| compound | space group | system | functional | theoretical energy gap Eg of the underlying band structure (overlap taken as negative) [eV] |
|---|---|---|---|---|
| Sn2CaTe3 | P-3m1, #164 | temperature: 300, doping: 20 | r²SCAN's bands with HSE06's correction to the gap (without spin-orbit coupling) | 0.96 |